[r2SCAN meta-GGA] Ag at the Σ5 (310)[001] symmetric tilt grain boundary in bcc W, substituting on the most compressed W site, one solute atom per 0.79 nm² (remark: this method missed its lab check): ΔE_seg (bulk W substitutional reference, negative = exothermic segregation) = -0.01 eV